Relaxed structures from a DFT study of these cases:
- a Ga vacancy with added H near the interface of amorphous HfO2 on amorphous InGaZnO4
- a Ga vacancy near the interface of amorphous HfO2 on amorphous InGaZnO4

They can include metastable forms and reference structures, such as a clean host or a free molecule. Learned potentials proposed many of the starting structures, and made any amorphous part.

A periodic cell (Ga19HHf40In20O160Zn20, charge +1, net moment 1 μB), relaxed in r2SCAN:
260
Lattice="11 0 0 0 11 0 0 0 26.3517" pbc="T T T"
O 7.964 1.11 0.029
O 6.017 8.483 0.111
In 1.646 9.421 0.296
O 4.312 5.792 0.368
O 5.149 0.218 0.473
O 3.375 8.374 0.646
Ga 0.769 4.361 0.729
O 10.269 5.602 0.786
In 9.627 2.072 0.995
Zn 5.118 2.127 1.078
O 0.103 7.981 1.223
O 7.662 9.846 1.482
O 7.115 5.474 1.644
Zn 6.84 7.493 1.597
In 4.814 9.686 1.8
Zn 7.237 0.691 1.985
In 1.879 1.119 2.001
O 0.614 2.82 1.961
O 1.723 5.431 1.981
In 9.647 9.518 1.974
O 0.716 10.334 1.961
Ga 8.939 5.559 2.146
In 3.537 6.678 2.068
O 6.624 2.552 2.256
O 3.608 2.281 2.365
O 8.602 7.461 2.418
O 9.154 3.727 2.595
Ga 0.599 6.838 2.625
O 9.158 0.928 2.796
O 5.199 7.851 2.761
Zn 6.112 4.268 2.915
O 3.218 10.592 2.856
Zn 2.963 3.969 2.983
O 1.99 7.861 3.222
O 5.865 0.007 3.261
O 4.495 5.141 3.375
O 10.318 5.961 3.642
Ga 1.736 9.695 3.635
Zn 8.097 2.484 3.8
In 10.93 3.85 3.788
Zn 4.238 1.046 3.885
O 10.084 9.285 4.032
O 1.165 0.606 4.199
O 1.798 4.054 4.511
In 8.797 7.625 4.587
In 10.108 0.301 4.739
In 5.419 7.114 4.689
O 7.204 5.995 4.841
Ga 6.625 10.386 4.805
O 6.668 3.188 4.947
O 6.942 8.63 4.978
O 10.008 2.544 5.139
O 3.495 6.497 5.332
O 2.354 9.524 5.39
O 8.043 0.431 5.458
O 3.613 2.215 5.558
O 5.186 0.07 5.777
In 3.26 4.457 5.876
Ga 6.955 4.619 6.042
Zn 5.45 2.066 6.117
In 2.008 0.596 6.161
Ga 2.778 7.935 6.198
O 9.596 7.559 6.507
O 4.606 8.3 6.75
O 0.011 10.7 6.682
Ga 10.556 3.088 6.827
O 5.313 4.914 6.949
O 10.969 4.838 7.008
Zn 10.98 8.803 7.167
Ga 4.7 10.067 7.239
Ga 7.963 0.87 7.263
O 8.206 4.726 7.366
Ga 9.537 6.003 7.448
O 0.993 2.032 7.492
O 1.544 7.65 7.486
O 6.625 2.093 7.638
Zn 5.566 6.918 7.671
O 3.047 10.658 7.816
O 9.296 2.17 7.856
O 2.771 4.631 7.914
Zn 1.237 5.908 8.324
O 8.735 10.6 8.316
O 6.031 10.437 8.389
In 10.636 0.62 8.685
Zn 2.178 2.904 8.707
Ga 4.622 4.417 8.749
O 7.185 7.212 8.66
In 7.881 3.391 9.039
O 4.133 2.625 9.073
O 10.276 6.429 9.067
Zn 5.591 1.218 9.219
O 4.504 6.321 9.21
In 7.489 9.174 9.166
O 0.398 9.601 9.287
Ga 2.235 10.073 9.375
O 6.198 4.459 9.863
O 1.852 0.642 10.21
O 3.327 8.862 10.23
O 7.088 1.897 10.35
O 1.8 6.166 10.373
Ga 3.367 7.047 10.444
In 6.353 6.462 10.538
O 10.081 1.372 10.578
O 1.701 3.185 10.572
O 8.984 4.213 10.589
Ga 9.607 5.972 10.681
O 4.796 0.389 10.814
O 6.192 8.679 10.941
O 8.786 9.56 10.858
Ga 10.634 9.343 10.976
In 3.364 1.827 11.129
H 0.647 7.189 11.074
Ga 4.681 9.696 11.347
In 8.343 0.651 11.399
Ga 1.508 4.702 11.485
O 10.83 7.575 11.486
O 8.161 6.69 11.628
Zn 0.64 1.141 11.77
Zn 6.421 3.086 11.821
O 4.465 6.498 11.883
O 4.506 3.241 12.04
O 10.835 5.225 12.071
O 0.136 10.367 12.366
In 9.604 3.47 12.469
In 7.776 8.701 12.595
Ga 4.288 4.897 12.834
O 8.037 2.218 12.92
O 4.018 9.435 12.988
O 2.42 4.501 13.079
O 7.58 10.709 13.118
O 2.705 1.168 13.188
O 0.33 2.562 13.152
O 6.206 4.52 13.273
O 1.496 7.16 13.534
Zn 7.366 5.994 13.723
Hf 10.476 6.604 13.669
Zn 4.67 7.774 13.667
O 6.581 7.666 13.841
O 9.552 8.295 13.812
O 9.072 5.051 13.908
Hf 2.107 2.744 14.131
Zn 10.625 9.935 14.153
O 2.504 7.32 14.348
Zn 3.022 10.451 14.258
Hf 7.8 0.972 14.68
O 4.356 5.573 14.652
O 9.598 0.217 15.232
O 6.233 2.251 15.192
O 1.296 9.987 15.18
Hf 5.636 4.153 15.292
O 3.734 2.877 15.549
O 9.029 2.642 15.582
O 10.563 6.07 15.62
O 4.523 8.049 15.606
O 7.196 5.331 15.837
O 1.17 2.235 15.867
O 6.618 10.835 15.907
Hf 9.134 4.566 16.024
O 4.022 10.674 15.975
O 2.08 5.144 16.204
Hf 4.913 1.312 16.482
Hf 3.713 6.416 16.457
Hf 10.428 1.484 16.607
Hf 5.694 9.214 16.692
O 7.305 8.009 17.041
Hf 1.122 9.46 17.035
O 5.033 4.736 17.191
O 10.865 4.109 17.296
O 2.224 7.658 17.254
O 10.615 8.067 17.267
Hf 2.099 3.385 17.367
Hf 0.64 6.215 17.365
O 10.649 10.73 17.692
O 8.394 4.715 17.894
Hf 6.787 6.09 18.021
O 4.843 7.316 17.989
O 6.055 1.599 18.095
O 3.614 2.242 18.125
O 9.366 1.955 18.234
Hf 8.891 8.681 18.21
O 2.398 10.296 18.289
O 1.098 2.137 18.634
O 5.195 9.924 18.566
O 8.001 10.428 18.59
O 2.141 5.111 18.666
Hf 5.272 3.262 19.221
Hf 9.975 3.733 19.204
O 10.63 5.982 19.201
O 8.116 7.136 19.247
Hf 3.558 8.585 19.154
Hf 9.704 0.395 19.586
O 5.922 5.22 19.6
Hf 2.593 0.895 19.653
Hf 6.383 0.296 19.79
O 1.674 7.864 19.785
O 10.001 9.094 19.901
O 4.582 1.349 20.337
O 6.849 2.54 20.266
O 8.694 4.67 20.426
Hf 1.381 5.798 20.403
O 0.591 0.186 20.539
O 3.079 10.026 20.646
O 9.804 2.175 20.652
O 4.305 7.65 20.733
O 4.161 3.878 20.788
O 0.43 4.072 20.776
O 8.167 0.201 20.937
Hf 9.249 6.548 20.914
Hf 0.747 9.189 21.096
O 2.294 2.02 21.382
O 6.033 9.955 21.463
Hf 4.651 5.756 21.624
O 0.106 7.017 21.717
Hf 7.6 3.622 21.784
Hf 0.397 2.262 21.884
O 8.014 7.804 21.869
O 2.546 5.981 22.001
O 6.5 5.275 22.235
Hf 4.141 2.381 22.341
Hf 4.205 9.308 22.313
Hf 7.943 9.764 22.37
O 2.083 8.739 22.61
O 10.14 9.554 22.555
O 8.894 5.492 22.777
O 4.1 0.315 22.857
O 6.197 2.506 22.92
O 5.076 7.435 23.124
O 8.855 2.804 23.173
O 4.147 4.338 23.21
O 0.621 0.827 23.457
O 0.458 3.419 23.54
Hf 1.517 7.011 23.454
Hf 7.235 6.748 23.57
O 8.546 0.106 23.98
O 7.23 8.795 24.078
O 3.237 2.178 24.303
Hf 9.704 4.415 24.328
Hf 10.426 10.416 24.383
Hf 7.424 1.96 24.504
O 3.981 9.358 24.505
O 6.152 0.346 24.592
O 0.081 6.04 24.554
O 2.926 6.405 24.681
Hf 4.147 0.325 24.915
O 5.899 5.911 24.899
O 0.639 8.645 24.922
Hf 1.193 2.072 25.023
Hf 3.908 4.395 25.182
O 8.522 6.454 25.153
Hf 4.572 7.477 25.29
O 8.095 3.716 25.378
O 5.415 3.168 25.823
Hf 7.312 10.036 25.77
O 10.833 0.744 25.941
O 10.649 3.299 25.918
Hf 10.164 7.297 25.85
O 9.302 9.247 25.852
O 2.173 3.735 26.033
O 2.393 0.46 26.171
Zn 6.708 4.742 26.26

A periodic cell (Ga19HHf40In20O160Zn20, charge +4, net moment 2 μB), relaxed in r2SCAN:
260
Lattice="11 0 0 0 11 0 0 0 26.3517" pbc="T T T"
O 8.012 1.199 0.031
O 6.119 8.514 0.146
In 1.753 9.414 0.305
O 4.423 5.843 0.405
O 5.277 0.214 0.481
Ga 0.799 4.433 0.688
O 10.276 5.632 0.725
O 3.478 8.369 0.695
In 9.678 2.137 0.988
Zn 5.257 2.165 1.043
O 0.186 7.985 1.19
O 7.692 9.914 1.515
Zn 6.926 7.509 1.618
O 7.15 5.469 1.655
In 4.921 9.688 1.84
In 1.899 1.12 1.921
O 0.7 2.89 1.934
O 0.777 10.325 1.928
O 1.78 5.468 1.957
In 9.701 9.545 1.956
Zn 7.321 0.715 2.086
Ga 8.991 5.56 2.12
O 3.64 2.279 2.21
In 3.643 6.649 2.176
O 6.617 2.488 2.429
O 8.685 7.463 2.403
O 9.199 3.734 2.608
Ga 0.677 6.882 2.606
O 9.296 0.906 2.726
O 5.307 7.831 2.812
O 3.268 10.598 2.774
Zn 2.913 3.909 2.858
Zn 6.181 4.276 2.942
O 2.079 7.861 3.243
O 5.855 10.97 3.405
O 4.485 4.96 3.464
O 10.411 5.984 3.628
Ga 1.801 9.712 3.59
Zn 4.285 1.126 3.724
In 0.031 3.887 3.763
Zn 8.19 2.521 3.939
O 10.24 9.248 3.999
O 1.238 0.64 4.132
O 1.907 4.063 4.524
In 10.201 0.326 4.631
In 9.006 7.571 4.603
In 5.692 7.293 4.781
O 7.368 6.033 4.936
Ga 6.798 10.43 4.854
O 7.221 8.703 4.972
O 6.773 3.256 5.107
O 10.105 2.685 5.159
O 8.165 0.655 5.27
O 3.779 6.611 5.286
O 2.452 9.563 5.349
O 3.745 1.984 5.433
In 3.559 4.534 5.638
In 2.072 0.615 6.095
Ga 2.958 7.998 6.134
Zn 5.487 2.124 6.152
Ga 7.099 4.697 6.182
O 5.856 0.073 6.336
O 0.046 10.595 6.489
O 9.751 7.456 6.577
O 4.736 8.415 6.792
Ga 10.599 3.111 6.895
Zn 0.204 8.693 6.936
O 5.424 4.945 7.022
Ga 7.748 0.93 7.101
O 0.986 1.941 7.435
O 1.716 7.488 7.354
Ga 4.768 10.122 7.485
O 8.267 4.797 7.603
O 10.954 4.796 7.572
O 9.216 2.118 7.692
O 2.968 4.379 7.685
Zn 5.442 6.89 7.732
O 6.524 2.16 7.805
Ga 9.586 6.088 7.75
O 3.034 10.671 7.805
O 8.422 10.499 8.027
Zn 1.609 5.723 8.196
In 10.402 0.358 8.328
Zn 2.197 2.804 8.654
O 7.076 7.229 8.696
Ga 4.662 4.325 8.78
O 0.397 9.432 8.957
In 8.006 3.247 9.089
O 5.594 10.291 9.103
In 7.398 9.177 9.238
O 4.459 6.182 9.303
Ga 2.2 9.914 9.311
O 4.093 2.624 9.355
Zn 5.589 1.272 9.506
O 9.912 6.796 9.518
O 6.251 4.354 10.012
O 3.382 8.705 10.089
O 9.998 1.075 10.164
O 1.864 5.749 10.202
Ga 10.506 8.462 10.271
O 7.245 1.785 10.407
O 1.391 2.865 10.426
O 2.038 0.231 10.516
In 6.259 6.436 10.531
Ga 3.212 6.911 10.527
O 8.914 9.306 10.777
O 9.005 3.952 10.866
Ga 9.428 5.714 10.957
O 6.183 8.574 11.08
Ga 4.708 9.793 11.102
O 4.888 0.622 11.301
Zn 0.536 1.168 11.262
In 3.243 1.863 11.31
In 8.552 0.532 11.496
Ga 1.405 4.388 11.493
Zn 6.703 3.187 11.704
O 0.689 8.19 11.651
O 7.958 6.495 11.829
H 1.088 9.027 11.927
O 4.378 6.476 12.024
O 3.167 3.886 12.119
O 10.919 5.637 12.055
In 7.739 8.558 12.601
O 3.964 9.372 12.75
O 10.405 0.791 12.887
In 9.576 3.202 12.87
O 0.612 3.293 12.932
O 7.417 10.569 12.949
O 7.842 2.116 13.008
Ga 4.299 4.893 13.05
O 2.46 1.116 13.152
O 6.066 4.235 13.262
Zn 4.67 7.806 13.479
O 9.595 8.359 13.658
Hf 10.556 6.623 13.794
O 9.076 5.009 13.917
Zn 7.249 5.825 13.871
Zn 10.064 10.228 14.041
Zn 3.293 10.582 13.953
O 6.583 7.648 14.146
Hf 1.096 1.888 14.335
O 1.54 5.549 14.275
Hf 7.068 0.856 14.532
O 1.171 7.854 14.637
O 1.121 9.16 14.598
O 4.369 5.073 14.88
O 5.262 1.791 15.217
O 10.261 2.678 15.229
O 4.221 7.705 15.341
O 8.601 10.898 15.391
O 0.314 0.303 15.477
Hf 5.811 3.699 15.537
O 5.886 10.398 15.458
O 1.859 5.651 15.553
O 7.741 2.569 15.741
O 2.175 2.729 15.703
O 10.29 6.133 15.742
O 2.956 10.736 15.817
O 7.212 5.194 15.925
Hf 9.247 4.327 15.957
Hf 5.932 8.501 16.138
Hf 9.642 1.164 16.485
Hf 3.807 6.149 16.566
Hf 4.623 0.445 16.807
Hf 1.235 9.884 16.776
O 7.723 8.039 16.894
O 10.81 8.347 17.147
O 4.627 4.056 17.157
O 2.4 7.79 17.239
O 0.239 4.226 17.263
Hf 0.617 6.467 17.277
Hf 2.173 3.348 17.528
O 5.373 6.932 17.502
O 4.917 9.59 17.723
O 8.85 4.784 17.826
O 10.534 10.752 17.769
Hf 7.287 6.073 17.968
O 6.002 1.287 18.095
O 3.567 1.886 18.131
O 2.387 5.383 18.113
O 9.462 2.108 18.235
Hf 9.095 8.919 18.166
O 2.344 10.388 18.327
O 8.094 10.614 18.638
O 1.185 2.248 18.864
Hf 3.462 8.593 18.938
Hf 5.341 3.119 19.082
Hf 10.319 3.831 19.137
O 6.325 4.853 19.101
O 10.887 6.136 19.146
O 8.375 7.265 19.206
Hf 9.893 0.562 19.655
O 1.604 8.116 19.735
Hf 2.696 0.892 19.766
Hf 6.651 0.477 19.946
O 3.836 6.866 20.029
O 10.012 9.229 19.983
O 7.029 2.493 20.192
Hf 1.741 6.102 20.266
O 4.721 1.381 20.408
O 8.943 4.737 20.352
O 3.529 9.946 20.48
O 0.758 0.212 20.59
O 0.802 4.271 20.635
O 10.014 2.351 20.673
O 4.344 3.923 20.669
Hf 9.437 6.614 20.874
O 8.402 0.327 21.055
Hf 0.689 9.251 21.172
O 6.202 10.024 21.423
O 2.456 2.075 21.454
Hf 7.765 3.708 21.675
Hf 4.603 5.758 21.68
O 0.268 7.101 21.678
O 8.167 7.86 21.846
Hf 0.594 2.546 21.883
O 6.574 5.339 22.029
O 2.543 5.978 22.093
Hf 4.302 2.448 22.328
Hf 4.33 9.467 22.337
Hf 8.08 9.802 22.399
O 2.237 8.838 22.534
O 8.955 5.543 22.712
O 5.123 7.538 22.715
O 10.222 9.566 22.654
O 6.344 2.59 22.848
O 4.202 0.39 22.885
O 8.954 2.923 23.155
O 4.221 4.37 23.188
O 0.644 0.983 23.449
Hf 7.296 6.8 23.441
Hf 1.603 7.121 23.465
O 0.581 3.605 23.55
O 8.625 0.165 24.014
O 7.231 8.853 24.049
O 3.346 2.248 24.331
Hf 9.749 4.532 24.334
Hf 10.514 10.541 24.44
Hf 7.532 2.051 24.468
O 0.146 6.162 24.534
O 4.114 9.404 24.522
O 6.225 0.465 24.588
O 3.033 6.498 24.675
O 5.899 6.043 24.78
O 0.717 8.748 24.924
Hf 4.229 0.4 24.956
Hf 1.274 2.159 25.007
O 8.573 6.51 25.061
Hf 3.959 4.466 25.182
O 8.131 3.816 25.358
Hf 4.634 7.563 25.386
O 5.478 3.277 25.837
Hf 10.196 7.38 25.826
Hf 7.349 10.135 25.784
O 10.697 3.351 25.881
O 9.351 9.33 25.881
O 10.941 0.832 25.982
O 2.228 3.838 26.011
O 2.47 0.472 26.144
Zn 6.742 4.88 26.199

A periodic cell (Ga19HHf40In20O160Zn20, charge +2), relaxed in r2SCAN:
260
Lattice="11 0 0 0 11 0 0 0 26.3517" pbc="T T T"
O 7.998 1.191 0.034
O 6.107 8.499 0.134
In 1.756 9.401 0.289
O 4.431 5.83 0.398
O 5.271 0.212 0.478
Ga 0.797 4.426 0.687
O 10.281 5.632 0.75
O 3.479 8.354 0.679
In 9.67 2.128 0.98
Zn 5.265 2.159 1.046
O 0.181 7.984 1.191
O 7.681 9.898 1.512
Zn 6.926 7.5 1.607
O 7.147 5.454 1.669
In 4.923 9.672 1.821
In 1.901 1.113 1.908
O 0.705 2.886 1.937
O 0.782 10.316 1.918
O 1.785 5.461 1.954
In 9.698 9.546 1.95
Zn 7.323 0.706 2.08
Ga 8.987 5.555 2.132
O 3.643 2.27 2.205
In 3.652 6.642 2.163
O 6.625 2.478 2.434
O 8.681 7.457 2.41
O 9.201 3.726 2.615
Ga 0.678 6.875 2.596
O 9.306 0.881 2.712
O 5.313 7.825 2.81
O 3.273 10.588 2.761
Zn 2.914 3.896 2.856
Zn 6.195 4.263 2.985
O 2.079 7.858 3.226
O 5.857 10.96 3.395
O 4.483 4.947 3.463
O 10.417 5.982 3.635
Ga 1.802 9.708 3.576
Zn 4.287 1.111 3.72
In 0.041 3.886 3.762
Zn 8.196 2.521 3.955
O 10.244 9.249 3.995
O 1.245 0.642 4.117
O 1.916 4.065 4.524
In 10.21 0.329 4.633
In 9.018 7.574 4.615
In 5.704 7.323 4.793
O 7.377 6.053 4.944
Ga 6.805 10.45 4.852
O 7.241 8.725 4.965
O 6.764 3.296 5.087
O 10.108 2.693 5.156
O 3.781 6.639 5.249
O 8.17 0.683 5.262
O 2.458 9.569 5.331
O 3.759 1.975 5.42
In 3.576 4.566 5.625
In 2.083 0.613 6.087
Ga 2.965 8.01 6.13
Zn 5.494 2.135 6.16
Ga 7.11 4.715 6.196
O 5.86 0.088 6.323
O 0.051 10.617 6.487
O 9.753 7.462 6.593
O 4.751 8.426 6.773
Ga 10.615 3.127 6.894
Zn 0.202 8.71 6.949
O 5.436 4.984 7.014
Ga 7.778 0.942 7.112
O 1.717 7.487 7.33
O 1.009 1.96 7.402
Ga 4.785 10.132 7.487
O 8.283 4.802 7.609
O 10.966 4.816 7.557
O 9.24 2.135 7.693
O 2.991 4.401 7.658
O 6.558 2.183 7.786
Ga 9.592 6.101 7.786
Zn 5.453 6.922 7.757
O 3.046 10.667 7.791
O 8.46 10.508 8.02
Zn 1.625 5.728 8.201
In 10.439 0.386 8.359
Zn 2.244 2.804 8.614
O 7.093 7.253 8.703
Ga 4.677 4.352 8.786
O 0.403 9.447 8.918
In 8.039 3.255 9.121
O 5.648 10.321 9.07
O 4.124 2.638 9.331
O 4.456 6.209 9.306
In 7.426 9.201 9.263
Ga 2.206 9.933 9.323
Zn 5.605 1.287 9.509
O 9.93 6.797 9.55
O 6.259 4.371 9.997
O 3.436 8.74 10.042
O 9.992 1.145 10.169
O 1.884 5.766 10.18
O 1.436 2.918 10.346
Ga 10.537 8.478 10.263
O 1.967 0.298 10.446
O 7.256 1.79 10.418
In 6.255 6.452 10.544
Ga 3.191 6.964 10.542
O 8.954 9.32 10.776
O 9.001 3.995 10.886
Ga 9.457 5.751 11.043
O 6.202 8.598 11.089
Ga 4.719 9.795 11.149
O 4.858 0.622 11.261
Zn 0.511 1.278 11.316
In 3.213 1.851 11.311
In 8.59 0.538 11.544
Ga 1.399 4.399 11.47
O 0.877 8.2 11.472
Zn 6.706 3.193 11.713
O 7.935 6.503 11.828
H 1.151 9.011 11.919
O 4.371 6.484 12.014
O 3.14 3.869 12.146
O 10.974 5.625 12.1
In 7.779 8.557 12.636
O 0.561 3.125 12.735
O 3.905 9.34 12.737
O 10.381 0.663 12.886
In 9.547 3.259 12.924
O 7.358 10.568 12.928
O 7.847 2.118 13.01
Ga 4.276 4.905 13.048
O 2.408 1.045 13.132
O 6.057 4.247 13.248
Zn 4.672 7.814 13.49
O 9.646 8.265 13.572
Zn 7.29 5.856 13.88
Hf 10.786 6.621 13.915
O 9.074 5.026 13.954
Zn 10.23 10.086 13.995
Zn 2.937 10.356 13.957
O 6.58 7.662 14.16
Hf 1.143 1.958 14.332
O 1.46 5.371 14.419
Hf 7.112 0.834 14.538
O 1.273 7.884 14.492
O 1.048 9.321 14.602
O 4.395 5.116 14.863
O 10.28 2.737 15.148
O 5.303 1.802 15.207
O 8.695 10.894 15.339
O 4.24 7.743 15.354
Hf 5.814 3.719 15.516
O 5.967 10.413 15.526
O 0.438 0.488 15.604
O 7.789 2.546 15.747
O 2.299 2.735 15.651
O 1.89 5.509 15.792
O 10.243 6.161 15.836
O 7.206 5.189 15.944
O 3.008 10.681 15.854
Hf 9.265 4.349 15.975
Hf 5.932 8.512 16.183
Hf 9.675 1.199 16.434
Hf 3.763 6.186 16.52
Hf 1.21 9.884 16.728
Hf 4.626 0.473 16.755
O 7.731 8.017 16.89
O 4.628 4.075 17.14
O 10.831 8.338 17.177
O 0.188 4.17 17.272
Hf 0.645 6.471 17.274
O 2.426 7.801 17.269
Hf 2.164 3.409 17.458
O 5.358 6.95 17.529
O 10.455 10.715 17.747
O 4.921 9.627 17.766
O 8.8 4.731 17.861
Hf 7.257 6.056 17.974
O 5.991 1.316 18.102
O 3.549 1.918 18.099
Hf 9.093 8.902 18.148
O 9.453 2.07 18.233
O 2.377 5.376 18.245
O 2.291 10.38 18.343
O 8.036 10.557 18.67
O 1.198 2.301 18.858
Hf 3.457 8.611 18.927
Hf 5.306 3.119 19.064
Hf 10.3 3.806 19.136
O 6.297 4.854 19.14
O 10.877 6.101 19.159
O 8.369 7.243 19.2
Hf 9.842 0.533 19.632
Hf 2.647 0.919 19.71
O 1.594 8.079 19.748
Hf 6.605 0.461 19.927
O 9.999 9.206 19.989
O 3.868 6.918 20.082
O 6.991 2.482 20.2
Hf 1.731 6.066 20.248
O 4.678 1.382 20.391
O 8.934 4.726 20.383
O 3.46 9.953 20.505
O 0.713 0.222 20.573
O 9.98 2.322 20.663
O 4.319 3.925 20.682
O 0.754 4.258 20.69
Hf 9.434 6.608 20.86
O 8.356 0.323 21.056
Hf 0.697 9.25 21.143
O 6.166 9.998 21.421
O 2.426 2.055 21.456
Hf 7.726 3.698 21.655
Hf 4.593 5.765 21.674
O 0.246 7.104 21.698
O 8.145 7.851 21.84
Hf 0.561 2.523 21.862
O 6.562 5.344 22.037
O 2.534 5.963 22.092
Hf 4.268 2.446 22.307
Hf 4.297 9.468 22.324
Hf 8.067 9.792 22.382
O 2.21 8.828 22.556
O 10.207 9.569 22.645
O 8.947 5.559 22.736
O 5.089 7.531 22.798
O 4.189 0.386 22.883
O 6.313 2.583 22.859
O 8.922 2.919 23.143
O 4.205 4.362 23.192
Hf 7.298 6.792 23.446
Hf 1.581 7.101 23.445
O 0.637 0.959 23.454
O 0.548 3.573 23.554
O 8.612 0.158 24.016
O 7.236 8.845 24.051
O 3.325 2.241 24.33
Hf 9.736 4.516 24.319
Hf 10.502 10.527 24.427
Hf 7.509 2.047 24.46
O 0.135 6.142 24.546
O 4.09 9.412 24.529
O 6.216 0.45 24.584
O 3.013 6.485 24.685
O 5.904 6.016 24.782
Hf 4.221 0.402 24.95
O 0.698 8.735 24.925
Hf 1.257 2.152 24.997
O 8.557 6.508 25.09
Hf 3.955 4.454 25.177
Hf 4.629 7.553 25.334
O 8.127 3.803 25.363
O 5.476 3.256 25.83
Hf 10.19 7.368 25.831
Hf 7.344 10.124 25.775
O 10.687 3.352 25.891
O 9.344 9.324 25.889
O 10.927 0.829 25.979
O 2.221 3.828 26.01
O 2.461 0.464 26.144
Zn 6.735 4.87 26.209
